According to LDA, Be4SO3 [P-43m, #215] (remark: doubtful: it includes the strain energy of another functional's geometry) has an energy of mixing from BeS and BeO in the F-43m structure of 265.8 meV/atom. At the LDA level, Be4S3O [P-43m, #215] (remark: doubtful: it includes the strain energy of another functional's geometry) shows an energy of mixing from BeS and BeO in the F-43m structure of 175.5 meV/atom.